| Formula | Symmetry | Functional | Alloy formation enthalpy from the Pmn21 parent compounds LiCuIn4As2S4 and LiCuIn4P2S4 [meV/atom] |
|---|---|---|---|
| Li2Cu2In8As3PS8 | Pm | PBEsol | 0.159 |